Simulation summary

BiRb₂CsF₆ [R3, #146], neutral vacant F site (VF) (site 1 of 2), simulation box of 40 atoms by DFT (LDA) -> total magnetic moment per cell 1 μ_B, largest local spin magnetic moment μ_spin 0.833 μ_B
Hf2NiGeSi [C2/m], (010) surface, 5.8 Å film by DFT-PBEsol -> E_vac − E_F 4.36 eV
Ga₂Ni₄YLa [P6̄m2, #187], neutral Ga interstitial (Gaᵢ), simulation box of 32 atoms by DFT (LDA) -> density of states within about 0.4 eV of the Fermi energy 0.681 states/eV per atom
Au₆BaGe [R3̄m, #166], (101̄0) slab, 9.8 Å slab by DFT-PBEsol -> density of states within about 0.2 eV of the Fermi energy 0.356 states/eV per atom